DFT results

Task: estimate the OFR2 result for InAu$_2$Ba$_2$ in Immm.
Answer: volume 30 Å³ per atom